First-principles data

compound; space group; system; theory; result
CoFe₇; #225; -; AM05; net magnetization 0.00 μ_B/atom
Y2Pt3ZnGa4; C222; Au substituting for Pt (4-fold site), 1 in 9; r2SCAN+rVV10; energy of substitution 0.78 eV
La₂Nb₂O₅S₂; #139; neutral missing Nb atom, 33-atom host supercell; DFT-PBEsol; D(E) averaged from about 0.4 eV below to about 0.4 eV above EF 0.087 states/eV per atom
Ge₂NiSr; #65; (100) surface plane, thickness t = 6.2 Å; DFT-r2SCAN; surface energy 0.93 J/m^2
Ta4Nb5; P-3m1; Pb substituting for Ta (next to 8 Nb), 1 in 16; DFT-PBEsol; energy of substitution 0.59 eV
Al₅Au₇; #12; Al-site Tl (12-fold site), on 1 of 15 sublattice sites; r2SCAN+D3(BJ)-ATM; energy of substitution 1.54 eV
MgSn₉Y₂; #123; Y-site Lu, on 1 of 4 sublattice sites; DFT-r2SCAN; D(E) averaged from about 0.4 eV below to about 0.4 eV above EF 0.435 states/eV per atom
SnGeSe4; P-42c; neutral Se vacancy, 24-atom cell; DFT-HSE06; "mean outward displacement of first-shell atoms from the defect site -0.350 Å; maximum host-atom displacement 0.572 Å"
CdMg3Zn2Te6; Cm; -; DFT-r2SCAN; "average distance d_avg from Zn to the 4 nearest atoms 2.676 Å; average distance d_avg from Mg to the 4 nearest atoms 2.788 Å"
CaPd₂Zn₂; #127; Pd-site Pt, on 1 of 12 sublattice sites; DFT-r2SCAN; D(E) averaged from about 0.4 eV below to about 0.4 eV above EF 0.317 states/eV per atom
CsNa₂S₂Se₂Ta; #42; -; MACE-MPA-0 (machine-learned potential); ΔHf -1.15 eV/atom
Cu₂PdTi₂; #129; (110) surface plane, thickness t = 6.7 Å; DFT-PBEsol; work function Φ 4.47 eV